DFT results

- amorphous HfO2 with 6.7 F per nm², reaction [C6H6N]H* + Ru(EtCp)2 → [C6H6N]Ru(EtCp)* + EtCpH (Ru(EtCp)2 = bis(ethylcyclopentadienyl)ruthenium) at a full inhibitor layer of aniline (bound by aniline → aniline*; 3.3 per nm²), less one molecule per cell,, 1.19 nm² cell: rev-vdW-DF2//r2SCAN+rVV10 (remark: not checked against measurements; one patch of a glass that a learned potential made; other bonds change too; the slab has a lower form) reaction energy to the adsorbed products, relative to the separated reactants 1.20 eV, reaction energy to the fully separated products, referenced to the separated reactants 2.05 eV